At the HSE level, the (101) face of MgTi2Pt2 in P4/mbm (9.6 Å slab) (remark: doubtful: it includes the strain energy of another functional's geometry) shows a surface energy of 1.84 J/m2.
According to HISS, the (010) face of AgAuS2 in C2/m (3.6 Å slab) (remark: doubtful: it includes the strain energy of another functional's geometry) has a surface energy of 0.70 J/m2.
At the GGA-PBEsol level, the (100) face of TiVO4 in Pmma (7.6 Å slab) shows a surface energy of 0.57 J/m2.
At the LDA level, the (10-10) surface of Sc3Pt2 in P-3m1 (11.8 Å film) (remark: doubtful: it includes the strain energy of another functional's geometry) shows a surface energy of 1.95 J/m2.
According to r²SCAN, the (010) surface of FrRbCu2Te2 in Cm (8.7 Å film) has a surface energy of 0.37 J/m2.
At the OFR2 level, the (11-20) face of Au3ZnSn3 in R-3 (7.9 Å slab) (remark: doubtful: it includes the strain energy of another functional's geometry) shows a surface energy of 0.57 J/m2.
According to vdW-DF2, the (10-10) face of Sc3RuCo2Sn3 in P-62m (12.8 Å slab) (remark: doubtful: it includes the strain energy of another functional's geometry) has a surface energy of 1.04 J/m2.
At the r²SCAN level, the (001) surface of KCN in Pmmn (5.3 Å film) shows a surface energy of 0.30 J/m2.